DFT results

Formula	Space group	Theory	Remark	Mean electron effective mass [electron masses]
CaSnAs2	I-42d	HSE06 hybrid DFT	-	0.16
Cs$_{4}$AuHCl$_{2}$	P2/m	r2SCAN meta-GGA	-	0.53
Ba2PdO4	Cmmm	r2SCAN meta-GGA	doubtful	3.04
AcScTeO6	P312	LMBJ	-	0.90
KBTiO$_{4}$	I$\bar{4}$	DFT (PBEsol)	doubtful: two programs disagree under PBEsol	3.94
LiIrSSe	R3m	r2SCAN meta-GGA	-	0.32
Hf2TiS3Se3	R3	rVV10	doubtful: the gap is so narrow that the bands may be inverted	0.65
SnBiF5	C2/c	TASK	doubtful	0.57
Na2Cs2OIBr	I4mm, No. 107	r2SCAN+D3(BJ)-ATM	-	0.34
KSnFI$_{2}$	P2$_{1}$/m	r2SCAN+D3(BJ)	doubtful	0.81
K$_{2}$LiYI$_{6}$	R3	WC	doubtful	1.84
Al2BNP2	Cm	rev-vdW-DF2	-	0.32
Ba$_{3}$SrAu$_{2}$O$_{4}$Br$_{2}$	Cm	r2SCAN meta-GGA	doubtful	0.67
HgSb$_{2}$F$_{8}$	C2/m	r2SCAN meta-GGA	-	1.40
CsRb3Co2O4	Amm2	r2SCAN+rVV10	doubtful	4.24
Mg$_{2}$ZnPb$_{3}$Se$_{3}$Te$_{3}$	P31m	r2SCAN meta-GGA	-	0.21
P$_{2}$S$_{3}$	Pnma	DFT-LDA	-	0.36
Sc$_{3}$Al$_{3}$N$_{2}$O$_{6}$	C2/m	DFT (PBEsol)	-	0.70
Ag$_{2}$CdI$_{4}$	P$\bar{4}$2m	LDA (VWN)	-	0.21
MgTiRhIn	F$\bar{4}$3m	DFT (PBEsol)	-	1.21
Mg$_{3}$BeN$_{2}$O	P4/mmm	r2SCAN meta-GGA	-	0.28
Sr$_{2}$Sn	Fm$\bar{3}$m	DFT-LDA	-	0.52
YMoN3	Ama2	AM05	doubtful	0.67
LiTa$_{2}$NbO$_{8}$	Cm	r2SCAN meta-GGA	doubtful	2.88